DFT results

Compound; Space group; System; Functional; Remark; Result
ZnWO₃F₂; Cmcm; W-on-Zn antisite; r2SCAN with HSE06 band edges; further charges may be stable; "zero phonon line (hole capture at charge +3) 2.98 eV; relaxation energy (hole capture at charge +3) 1.82 eV; mean phonon energy (hole capture at charge +3) 52 meV; classical barrier to nonradiative capture (hole capture at charge +3) 0.19 eV; emission peak if radiative (hole capture at charge +3) 1.16 eV; emission width at 300 K (hole capture at charge +3) 0.83 eV"
h-BN; P63/mmc; Re on B's site; r2SCAN+rVV10 with HSE06 band edges; -; "zero phonon line (electron capture at charge +1) 3.24 eV; relaxation energy (electron capture at charge +1) 0.45 eV; mean phonon energy (electron capture at charge +1) 107 meV; emission peak if radiative (electron capture at charge +1) 2.79 eV; emission width at 300 K (electron capture at charge +1) 0.53 eV"
Sm₂CoScO₆; P2₁/c; O vacancy, site 4e at 0.33 0.03 0.24; r2SCAN with HSE06 band edges; further charges may be stable; "zero phonon line (electron capture at charge +2) 2.31 eV; relaxation energy (electron capture at charge +2) 0.60 eV; emission width at 300 K (electron capture at charge +2) 0.50 eV"
monoclinic hafnium oxide; -; substitutional Bi impurity at the Hf site; r2SCAN with HSE06 band edges; further charges may be stable; "zero phonon line (electron capture at charge +1) 3.62 eV; relaxation energy (electron capture at charge +1) 0.96 eV; mean phonon energy (electron capture at charge +1) 77 meV; lower bound on the Huang Rhys factor (electron capture at charge +1) 12.6; classical barrier to nonradiative capture (electron capture at charge +1) 1.83 eV; emission peak if radiative (electron capture at charge +1) 2.65 eV"
Y₂Hf₂O₅Se₂; I4/mmm; substitutional Nb impurity at the Hf site; r2SCAN with HSE06 band edges; further charges may be stable; "zero phonon line (hole capture at charge 0) 1.64 eV; relaxation energy (hole capture at charge 0) 0.88 eV; mean phonon energy (hole capture at charge 0) 79 meV; lower bound on the Huang Rhys factor (hole capture at charge 0) 11.2; classical barrier to nonradiative capture (hole capture at charge 0) 0.16 eV; emission peak if radiative (hole capture at charge 0) 0.76 eV"
hexagonal antiperovskite Ba₃SbN; -; substitutional Cr impurity at the Ba site; r2SCAN+rVV10 with HSE06 band edges; further charges may be stable; zero phonon line (hole capture at charge 0) 0.78 eV
chalcopyrite silver gallium sulfide; I-42d; native Ga interstitial; r2SCAN with HSE06 band edges; further charges may be stable; "zero phonon line (electron capture at charge +3) 1.15 eV; relaxation energy (electron capture at charge +3) 0.48 eV; mean phonon energy (electron capture at charge +3) 21 meV; emission peak if radiative (electron capture at charge +3) 0.67 eV; emission width at 300 K (electron capture at charge +3) 0.38 eV"
indium gallium zinc oxide; R3m; substitutional K impurity at the In site; DD-RSH-CAM; further charges may be stable; "zero phonon line (electron capture at charge 0) 2.33 eV; relaxation energy (electron capture at charge 0) 1.13 eV; mean phonon energy (electron capture at charge 0) 45 meV; lower bound on the Huang Rhys factor (electron capture at charge 0) 25.3; classical barrier to nonradiative capture (electron capture at charge 0) 0.32 eV; emission peak if radiative (electron capture at charge 0) 1.20 eV"
Ni2Sc2O7; Fd-3m; Ni vacancy; r2SCAN with HSE06 band edges; -; "zero phonon line (electron capture at charge +1) 1.02 eV; relaxation energy (electron capture at charge +1) 0.38 eV; mean phonon energy (electron capture at charge +1) 44 meV; lower bound on the Huang Rhys factor (electron capture at charge +1) 8.7; classical barrier to nonradiative capture (electron capture at charge +1) 0.26 eV; emission peak if radiative (electron capture at charge +1) 0.64 eV"
αII-vanadyl phosphate; -; native vanadium interstitial; r2SCAN+rVV10 with HSE06 band edges; further charges may be stable; "zero phonon line (hole capture at charge +2) 1.60 eV; relaxation energy (hole capture at charge +2) 0.75 eV; mean phonon energy (hole capture at charge +2) 62 meV; classical barrier to nonradiative capture (hole capture at charge +2) 0.24 eV; emission peak if radiative (hole capture at charge +2) 0.85 eV; emission width at 300 K (hole capture at charge +2) 0.56 eV"
Sn(SO3)2; P21/c; Sb on Sn's site; r2SCAN with HSE06 band edges; -; "zero phonon line (electron capture at charge 0) 2.28 eV; relaxation energy (electron capture at charge 0) 1.36 eV; mean phonon energy (electron capture at charge 0) 75 meV; classical barrier to nonradiative capture (electron capture at charge 0) 0.16 eV; emission peak if radiative (electron capture at charge 0) 0.92 eV; emission width at 300 K (electron capture at charge 0) 0.79 eV"
Ba₄O₃; P-43m; H in an interstitial position; r2SCAN+rVV10 with HSE06 band edges; -; "zero phonon line (hole capture at charge 0) 0.27 eV; relaxation energy (hole capture at charge 0) 0.10 eV; mean phonon energy (hole capture at charge 0) 40 meV; lower bound on the Huang Rhys factor (hole capture at charge 0) 2.5; classical barrier to nonradiative capture (hole capture at charge 0) 0.07 eV"